We ran r2SCAN ΔSCF on r2SCAN+rVV10 geometries on a surface Ga atom (bonded to 5 O, and to O of the adsorbate; 1.8 Å below the adsorbate-free surface's top heavy atom) beside the adsorbed product of the step O-GaEt2* + H2O → O-GaEt(OH)* + C2H6 (earlier: GaEt3 binds at O-H and loses Et as C2H6) on hydroxylated β-Ga2O3(010), with 5.8 terminal OH and 5.8 bridging OH per nm² (coverage 0.73 per nm²) (remark: its lab check passed, but had no case like this; the product may have lower forms) and found that its Ga 2p3/2 core-level shift with respect to the substrate line is -0.19 eV, its initial-state term of ΔEB(Ga 2p3/2) relative to the substrate line is -0.44 eV and its screening component of the substrate-referenced gallium 2p3/2 binding-energy shift is 0.25 eV. When a surface Ga atom (bonded to 4 O, and to N of the adsorbate; 1.0 Å below the adsorbate-free surface's top heavy atom; one of 2 alike) beside intact adsorbed In(NMe2)3 on amorphous InGaZnO4 with 6.9 OH per nm² (coverage 0.86 per nm²) is calculated with PBEsol ΔSCF on r2SCAN+rVV10 geometries (remark: its lab check passed, but had no case like this; one small patch, and a learned potential made the glass; the surface is metastable, as it has a lower form), the Ga 2p3/2 core-level shift with respect to the substrate line is 0.26 eV. When a Ga atom (in C2H6Ga; bonded to 2 C, and to Ge of the surface) of the adsorbed product of the step Ge-H* + GaMe3 → Ge-GaMe2* + CH4 on H-terminated Ge(100)-(2×1) (one H per dimer atom) (coverage 0.78 per nm²) is calculated with r2SCAN ΔSCF on r2SCAN+rVV10 geometries (remark: not checked against measurements; the product may have lower forms), the Ga 2p3/2 binding energy shift relative to Ga bonded to 3 C in gas-phase trimethylgallium is -1.40 eV, the initial-state effect on the Ga 2p3/2 CLBE shift, referenced to Ga bonded to 3 C in GaMe3 vapor is 0.97 eV and the final-state term of the Ga 2p3/2 CLS (total minus initial-state part) relative to Ga bonded to 3 C in gaseous GaMe3 is -2.37 eV. We ran PBEsol ΔSCF on r2SCAN+rVV10 geometries on a surface Ga atom (bonded to 3 As, and to N of the adsorbate; 0.5 Å below the adsorbate-free surface's top heavy atom) beside intact adsorbed pyridine on clean In₀.₅Ga₀.₅As(110) (coverage 0.69 per nm²) (remark: its lab check passed, but had no case like this; the alloy is an ordered stand-in) and found that its Ga 2p3/2 core-level shift with respect to the substrate line is 0.04 eV.